Crystal  Symmetry  Theory  Result
CaAg2Bi2(041) surface  Cmcm  r²SCAN+rVV10  E_surf 0.7 J m-2
Cu7MgIn8Te16  I-4  HSEsol  computed band gap 0.0 eV